With SevenNet-0 (machine-learned potential), we obtain for Al<sub>8</sub>S<sub>3</sub>Se<sub>2</sub>Te<sub>3</sub> (space group P4mm) (remark: doubtful: it relaxed to a cell whose proportions differ from the given one's by over 8%) an average volume per atom of 26 Å³ per atom. With DFT (PBEsol), we obtain for strontium scandium zirconium oxide (SrSc<sub>2</sub>ZrO<sub>6</sub>) (space group P4/mmm) an average volume per atom of 12 Å³ per atom.